First-principles data

When a single Au atom adsorbed at the B step edge (triangular microfacet) of Pd(111) is calculated with RPBE (remark: the slab's magnetism may be an artefact), the E(step foot) − E(terrace) is -0.485 eV.

We ran DFT (PBEsol) on a single Hf adatom at a B step (with a triangular microfacet) of Ag(111) (remark: the adatom is metastable, as it's lower once it enters or rearranges the surface) and found that its E(step foot) − E(terrace) is -1.069 eV.

When a single iridium adatom at an A-type step, with its square microfacet, on Re(0001) is calculated with r²SCAN+rVV10, the E(step foot) − E(terrace) is -1.326 eV.

We ran RPBE on a single Al atom adsorbed at the B step edge (triangular microfacet) of Ir(111) and found that its E(step foot) − E(terrace) is -0.822 eV.